Computed values

NbRu2Mn (space group Fm-3m) was studied in GGA-PBE, where its density of electronic states g(E) within roughly 0.2 eV on either side of the Fermi level equals 0.743 states/eV per atom, its mean magnitude of the group velocity on the Fermi surface equals 3.407 10⁵ m/s, its spin polarization near EF equals 67.48 %, its maximum site-projected spin moment equals 3.470 μB, its Drude ħω_p (rms average over x, y and z) equals 4.424 eV and its (ρλ)_avg over directions equals 10.76 10⁻¹⁶ Ω m².

Within r²SCAN, B2 RuTa is found to have a density of electronic states g(E) within roughly 0.2 eV on either side of the Fermi level of 1.479 states/eV per atom and a mean magnitude of the group velocity on the Fermi surface of 3.466 10⁵ m/s.

PtAgCuAl (space group F-43m) was studied in MS2, where its density of electronic states g(E) within roughly 0.2 eV on either side of the Fermi level equals 0.309 states/eV per atom and its mean magnitude of the group velocity on the Fermi surface equals 10.90 10⁵ m/s.

CoNiAl2 (space group P4/mmm) (+3% biaxial strain in the (001) plane, other dimensions held) was studied in LDA, where its density of electronic states g(E) within roughly 0.2 eV on either side of the Fermi level equals 0.655 states/eV per atom, its mean magnitude of the group velocity on the Fermi surface equals 3.518 10⁵ m/s, its spin polarization near EF equals 5.46 % and its maximum site-projected spin moment equals 0.244 μB.

CoNiGeSi (space group Pmc21) (-1.5% uniaxial strain along [100]) was studied in r²SCAN, where its density of electronic states g(E) within roughly 0.2 eV on either side of the Fermi level equals 0.340 states/eV per atom.

Within LDA, ZrNi4Zn (space group F-43m) is found to have a density of electronic states g(E) within roughly 0.2 eV on either side of the Fermi level of 0.606 states/eV per atom.

Within GGA-PBEsol, Ir2Si (space group P63/mmc) is found to have a density of electronic states g(E) within roughly 0.2 eV on either side of the Fermi level of 0.485 states/eV per atom.

Within r²SCAN, TaNbO4 (space group Cmmm) (at 20 GPa) is found to have a density of electronic states g(E) within roughly 0.2 eV on either side of the Fermi level of 0.408 states/eV per atom.

BiVS4 (space group P-6m2) was studied in PBE+D3(BJ), where its density of electronic states g(E) within roughly 0.2 eV on either side of the Fermi level equals 0.674 states/eV per atom, its spin polarization near EF equals -21.04 % and its maximum site-projected spin moment equals 0.826 μB.

Within GGA-PBE, Rh2NiCu (space group Cm) (+1.5% uniaxial strain along [100], other dimensions held) is found to have a density of electronic states g(E) within roughly 0.2 eV on either side of the Fermi level of 1.497 states/eV per atom and a mean magnitude of the group velocity on the Fermi surface of 2.053 10⁵ m/s.

TiIrO4 (space group Cmmm) (+1.8% shear strain between [010] and [100]) was studied in LAK, where its density of electronic states g(E) within roughly 0.2 eV on either side of the Fermi level equals 0.386 states/eV per atom.

Within vdW-DF-cx, Sn2AsI (space group R-3m) (at 3 GPa) is found to have a density of electronic states g(E) within roughly 0.2 eV on either side of the Fermi level of 0.140 states/eV per atom.

ZrW2Mo (space group P2/m) (+1.5% shear strain between [001] and [010]) was studied in RPBE, where its density of electronic states g(E) within roughly 0.2 eV on either side of the Fermi level equals 0.818 states/eV per atom, its mean magnitude of the group velocity on the Fermi surface equals 4.750 10⁵ m/s, its strain-induced change in total energy equals 0.944 meV atom⁻¹ and its shear stress σs equals 1.128 GPa.

Within r²SCAN, Co6ZnGeC2 (space group P4/mmm) (-0.8% biaxial strain in the (001) plane) is found to have a density of electronic states g(E) within roughly 0.2 eV on either side of the Fermi level of 0.598 states/eV per atom, a strain-induced change in total energy of 1.982 meV atom⁻¹ and a mean biaxial stress (tension positive) of -3.893 GPa.

Within optB88-vdW, Pb2Rh (space group I4/mcm) is found to have a density of electronic states g(E) within roughly 0.2 eV on either side of the Fermi level of 0.596 states/eV per atom.

Cu3Zn (space group Pmmm) was studied in GGA-PBEsol, where its density of electronic states g(E) within roughly 0.2 eV on either side of the Fermi level equals 0.307 states/eV per atom and its mean magnitude of the group velocity on the Fermi surface equals 9.316 10⁵ m/s.

Ba2NiWS6 (space group Fm-3m) was studied in revPBE, where its density of electronic states g(E) within roughly 0.2 eV on either side of the Fermi level equals 0.360 states/eV per atom.

A sheet of VMoS2Se2 was studied in GGA-PBEsol, where its density of electronic states g(E) within roughly 0.2 eV on either side of the Fermi level equals 0.468 states/eV per atom.

Nd2Se3 (space group P-3m1) was studied in GGA-PBEsol, where its density of electronic states g(E) within roughly 0.2 eV on either side of the Fermi level equals 3.453 states/eV per atom, its spin polarization near EF equals 99.99 % and its maximum site-projected spin moment equals 2.953 μB.

Within LDA, Ti2S3Se (space group P3m1) is found to have a density of electronic states g(E) within roughly 0.2 eV on either side of the Fermi level of 0.261 states/eV per atom.

Within GGA-PBEsol, LaAl2Pb2 (space group P-3m1) (remark: doubtful) is found to have a density of electronic states g(E) within roughly 0.2 eV on either side of the Fermi level of 0.478 states/eV per atom.

Within GGA-PBEsol, a sheet of Ti2Te3S is found to have a density of electronic states g(E) within roughly 0.2 eV on either side of the Fermi level of 0.642 states/eV per atom.

Within MS2, TaNb2C3 (space group P-3m1) is found to have a density of electronic states g(E) within roughly 0.2 eV on either side of the Fermi level of 0.308 states/eV per atom.

MgTiCo6C2 (space group P4/mmm) (-1% uniaxial strain along [100]) was studied in r²SCAN (remark: doubtful: the average over energy may be far from the value at the Fermi level itself, and can even change the other way), where its density of electronic states g(E) within roughly 0.2 eV on either side of the Fermi level equals 0.436 states/eV per atom.

Within r²SCAN, L12 MnPt3 (at 6 GPa) is found to have a density of electronic states g(E) within roughly 0.2 eV on either side of the Fermi level of 0.688 states/eV per atom, a mean magnitude of the group velocity on the Fermi surface of 4.878 10⁵ m/s, a spin polarization near EF of 22.34 % and a maximum site-projected spin moment of 4.014 μB. When MnPt3 (Pm-3m) at ambient pressure is measured, the ordered moment is 3.72 μB (for Mn, Mn site, incompletely ordered alloy, polarized neutron diffraction).

Mn3Ge (space group P63/mmc) was studied in r²SCAN, where its density of electronic states g(E) within roughly 0.2 eV on either side of the Fermi level equals 0.738 states/eV per atom, its spin polarization near EF equals -31.32 % and its maximum site-projected spin moment equals 3.536 μB. In the lab, it shows an ordered moment of 2 μB (hexagonal, for Mn, neutron diffraction).

TiTaRu2 (space group P4/mmm) (-2% biaxial strain in the (110) plane) was studied in optB88-vdW, where its density of electronic states g(E) within roughly 0.2 eV on either side of the Fermi level equals 0.759 states/eV per atom and its mean magnitude of the group velocity on the Fermi surface equals 3.290 10⁵ m/s.

Within r2SCAN+D3(BJ), CdGa2Pb2 (space group Cmmm) is found to have a density of electronic states g(E) within roughly 0.2 eV on either side of the Fermi level of 0.454 states/eV per atom.

Ge2SbGaTe5 (space group P3m1) (+2.4% biaxial strain in the (0001) plane) was studied in r²SCAN (remark: doubtful: the k-mesh, or the interpolation on it, may be too coarse), where its density of electronic states g(E) within roughly 0.2 eV on either side of the Fermi level equals 0.161 states/eV per atom.

ordered HfGe0.5Si1.5 (space group C2) (on the lattice of Ti2GeSi3) was studied in r²SCAN, where its density of electronic states g(E) within roughly 0.2 eV on either side of the Fermi level equals 0.256 states/eV per atom.

Ti2IrCo5 (space group Amm2) was studied in GGA-PBEsol, where its density of electronic states g(E) within roughly 0.2 eV on either side of the Fermi level equals 1.356 states/eV per atom.

rock-salt NbC was studied in GGA-PBEsol, where its density of electronic states g(E) within roughly 0.2 eV on either side of the Fermi level equals 0.359 states/eV per atom, its mean magnitude of the group velocity on the Fermi surface equals 8.180 10⁵ m/s, its Drude ħω_p (rms average over x, y and z) equals 7.596 eV and its (ρλ)_avg over directions equals 7.046 10⁻¹⁶ Ω m².